First-principles data

Si, lithium–zinc defect pair (Li_i–Zn_Si), defect charge 0, pseudo-C_3v configuration; PBEsol at r2SCAN's lattice; Li–Zn bond length at the defect (64-site supercell, single k-point) 2.372 Å